First-principles data

formula; symmetry; theory; plasma frequency [eV]; rms Fermi velocity [×10⁵ m/s]; resistivity times mean free path [×10⁻¹⁶ Ω m²]; lowest plasma frequency [eV]; highest plasma frequency [eV]; resistivity times mean free path along best axis [×10⁻¹⁶ Ω m²]
Y3Zn2Al7; R-3m; r2SCAN; 3.08; 5.19; 28.4; 3.02; 3.19; 26.2